Simulation summary

Calculations on tetragonal Ca2Au5Al2 (No. 123) with SevenNet-l3i5 (machine-learned potential) yield a volume of 21.2 Å³ per atom.

With LDA, we obtain for monoclinic Pb2Ge3C (No. 8) (P = 8 GPa) a density of states within about 0.2 eV of the Fermi level of 0.103 states/eV per atom.

With PET-OMat-S (machine-learned potential), we obtain for orthorhombic Mo3Rh4Ir (No. 35) (remark: without LO-TO splitting) a top optical phonon of 209 cm⁻¹.

With r2SCAN, we obtain for triclinic K2H4CoS2O10 (No. 2) a net moment of 0.16 μB per atom.

Calculations on triclinic ordered Si0.5Ge1.5N2O (No. 1) ((001) in-plane biaxial strain of +3%) with PBEsol yield a mean in-plane stress, positive in tension of 6.601 GPa.

Calculations on monoclinic PbGe3Si14C2 (No. 6) ((100) in-plane biaxial strain of -1%) with r2SCAN yield an energy relative to the unstrained cell of 2.489 meV/atom and a mean in-plane stress, positive in tension of -2.080 GPa.

With PBEsol, we obtain for rhombohedral Na2CrO4 (disodium chromate) (No. 148) ((0001) in-plane biaxial strain of +1%) an energy relative to the unstrained cell of 0.586 meV/atom and a mean in-plane stress, positive in tension of 0.615 GPa.

With r2SCAN, we obtain for monoclinic Nb10Mo (No. 12) a density of states within about 0.4 eV of the Fermi level of 1.256 states/eV per atom.

Calculations on CaLi4P2 (R-3m) with RPA@r2SCAN (remark: doubtful: it includes the strain energy of another functional's geometry) yield an energy of formation of -0.96 eV per atom.

Calculations on monoclinic ordered As2S1.5Te1.5 (No. 8) with PET-OMat-S+D3(BJ) (machine-learned potential) (remark: without LO-TO splitting) yield a top optical phonon of 300 cm⁻¹.

With PET-MAD-S 1.6+D3(BJ) (machine-learned potential), we obtain for monoclinic W3Se4STe (No. 8) (P = 4 GPa) a volume of 19.4 Å³ per atom.

With r2SCAN, we obtain for rhombohedral CaYSe2 (No. 166) a volume of 24.8 Å³ per atom.

Calculations on monoclinic Hf2TiSiO8 (No. 10) (P = 6 GPa) with optB88-vdW yield a hole mass (harmonic mean over directions) of 1.835 m_e.

Calculations on rhombohedral La4ZnAg2Ga (No. 166) with r2SCAN yield a calculated band gap of 0.00 eV.

Calculations on monoclinic SrO2 (strontium peroxide) (No. 15) (+2.25% shear, axes [010] and [001]) with r2SCAN (remark: doubtful: the differences between the cells may be largely numerical noise or rounding) yield a mean electron mass of 1.05 electron masses.

Calculations on orthorhombic LiMgLa2Co2Si4 (No. 21) with HSE06 yield a calculated band gap of 0.00 eV.